Computed values

| formula | symmetry | system | theory | result |
|---|---|---|---|---|
| GaFeZr4 (110) | #124 | t_film = 9.1 Å | DFT-HSE06 | average DOS within approximately ±0.2 eV of the Fermi level 0.585 states/eV per atom |
| Co3Al | P-6m2 | (11-20) surface, 6.4 Å film | DFT-r2SCAN | average DOS within approximately ±0.2 eV of the Fermi level 0.700 states/eV per atom; DOS spin polarization near EF -53.58 %; maximum site-projected spin moment 2.068 Bohr magnetons |
| NiNbZrSi2 (001) | #12 | t_film = 8.2 Å | r2SCAN-L | average DOS within approximately ±0.2 eV of the Fermi level 0.524 states/eV per atom |
| Al4Ni3Rh (110) | #123 | t_film = 6.1 Å | HSEsol | average DOS within approximately ±0.2 eV of the Fermi level 0.364 states/eV per atom |
| CrBaS2 (100) | #129 | t_film = 11.4 Å | DFT-PBEsol | average DOS within approximately ±0.2 eV of the Fermi level 0.304 states/eV per atom; DOS spin polarization near EF 77.96 %; maximum site-projected spin moment 3.399 Bohr magnetons |
| MgTi2C | R-3m | (11-20) surface, 7.7 Å film | AM05 | average DOS within approximately ±0.2 eV of the Fermi level 0.949 states/eV per atom |
| InPt2Tb | #194 | - | HISS | average DOS within approximately ±0.2 eV of the Fermi level 0.423 states/eV per atom; DOS spin polarization near EF 5.22 %; maximum site-projected spin moment 6.071 Bohr magnetons |
| Co4RuZr5 (110) | #123 | t_film = 6.7 Å | DFT-r2SCAN | average DOS within approximately ±0.2 eV of the Fermi level 0.698 states/eV per atom; DOS spin polarization near EF -15.34 %; maximum site-projected spin moment 1.500 Bohr magnetons |